Calculated properties

Calculations on the second transition state in the aqueous oxidation of the Si-Si bond of SiH(OH)2-SiH3 (a cluster model of silicon) by H2O2 with NH3 (3 further explicit waters, etchant at 1 mol/L, its parts already together, multistep oxidation; at this point: Si-O forms, Si-Si breaks, O-O breaks and 2 H transfers) with B3LYP-D4/C-PCM yield a distance between the central Si and the leaving Si of 2.474 Å and an absolute value of the imaginary frequency of 305 cm^-1.
With B3LYP-D4/C-PCM, we obtain for the second intermediate in the aqueous cleavage of the Si-Si bond of SiH(OH)2-SiH3 (a cluster model of silicon) by OH⁻ with N(CH3)4⁺ (3 further explicit waters, etchant at 1 mol/L, its parts already together, associative path; at this point: with the bond broken and a new group on the center) a distance between the central Si and the leaving Si of 4.289 Å.
With B3LYP-D4/C-PCM, we obtain for the second intermediate in the aqueous cleavage of the Si-Si bond of SiH2-SiH2 in the ring SiH2(SiH2)5 (a cluster model of amorphous silicon) by F⁻ (3 further explicit waters, etchant at 1 mol/L, associative path; at this point: with the bond broken and a new group on the center) a distance between the central Si and the leaving Si of 4.359 Å, a d(Si–F) of the new bond of 1.676 Å and an angle between the newly formed bond and the leaving-group bond of 120 degrees.
With B3LYP-D4/C-PCM, we obtain for the first transition state in the aqueous oxidation of the Si-Si bond of SiH(SiH3)2-SiH3 (a cluster model of silicon) by HO2⁻ (6 further explicit waters, etchant at 1 mol/L, multistep oxidation; at this point: Si-O forms) a distance between the central Si and the leaving Si of 2.340 Å and an absolute value of the imaginary frequency of 34 cm^-1.
With B3LYP-D4/C-PCM, we obtain for SiF3-SiH2PH2(aq) (reactant, before attack at the bond written as a dash) a distance between the central Si and the leaving Si of 2.330 Å.
With B3LYP-D4/C-PCM, we obtain for the first intermediate in the aqueous cleavage of the Si-Si bond of Si(OH)2-Si on an edge of a ten-atom cage cut from silicon and capped with H, as on a (100) face (a cluster model of silicon) by F⁻ with NH4⁺ (3 further explicit waters, etchant at 1 mol/L, its parts already together, associative path; at this point: adduct) a distance between the central Si and the leaving Si of 2.453 Å, a d(Si–F) of the new bond of 1.809 Å and an angle between the newly formed bond and the leaving-group bond of 171 degrees.
With ωB97X-D3(BJ), we obtain for the gas-phase oxidative addition Rh(hfac)(CO) + Si2H6 -> Rh(SiH3)2(hfac)(CO) (hfac = hexafluoroacetylacetonate) (hfac: hexafluoroacetylacetonate) (remark: the bond is only partly broken in the product) a product-state d_Si–Si of the scissile bond after cleavage of 2.82 Å, a bond order (Mayer) of the cleaved silicon–silicon bond in the reaction product of 0.20, a new Rh–Si bond length in the product of 2.31 Å and a net atomic charge of Rh in the product from Hirshfeld population analysis of 0.26 e.
Calculations on the second transition state in the aqueous cleavage of the Si-Si bond of SiF3-Si(SiH3)(GeH3)2 (a cluster model of SiGe) by HF2⁻ (3 further explicit waters, etchant at 1 mol/L, associative path; at this point: Si-F forms and H transfer) with B3LYP-D4/C-PCM yield a distance between the central Si and the leaving Si of 2.369 Å, an absolute value of the imaginary frequency of 126 cm^-1, a forming Si–F bond distance of 2.387 Å and an entering group–reaction centre–leaving group angle of 80 degrees.